| Crystal | Symmetry | System | Functional | Remark | ⁷⁵As isotropic hyperfine coupling constant a_iso [MHz] | ⁷⁵As anisotropic HFCC (A∥ − A_iso)/2 [MHz] |
|---|---|---|---|---|---|---|
| zinc blende GaAs | F-43m | gallium vacancy paired with a boron-on-gallium substitution, charge 0, spin 3/2, about Cs symmetry, nucleus: As with 1 B at 2.13 Å and 2 Ga at 2.49 to 2.50 Å, with the most spin | DD-PBE0 on HSE06 geometries | the ground state is unsure; the isotropic part lacks core polarization | 62.6 | 53.9 |
| wurtzite GaN | - | lithium-on-gallium substitution paired with an arsenic-on-nitrogen substitution, charge +1, spin 1/2, about C1 symmetry, nucleus: As with 1 N at 2.01 Å, 1 Li at 2.32 Å and 2 Ga at 2.41 to 2.46 Å, part of the defect and with the most spin | HSE | a lower, rearranged state exists; the isotropic part lacks core polarization; in a test radical the isotropic part was over 25% off the all-electron value | 294 | 162 |
| tetragonal GeO2 | - | silicon-on-germanium substitution paired with an arsenic-on-germanium substitution, charge 0, spin 1/2, about C2v symmetry, nucleus: As with 6 O at 1.94 to 1.95 Å, part of the defect and with the most spin | r²SCAN on HSE06 geometries | this charge is never the stable one; the isotropic part lacks core polarization; in a test radical the isotropic part was over 25% off the all-electron value | 7365 | -4.03 |